DFT results

| Compound | Space group | Theory | Result |
|---|---|---|---|
| orthorhombic Ce3Pt3In2Sn | No. 38 | r2SCAN | net magnetization 0.00 Bohr magnetons per atom |
| tetragonal V4Pd5Pt4 | No. 87 | r2SCAN | distance between the nearest vanadium and platinum atoms 2.65 angstrom; distance between the nearest vanadium and palladium atoms 2.66 angstrom; first-neighbor distance r(Pd–Pd) 2.71 angstrom |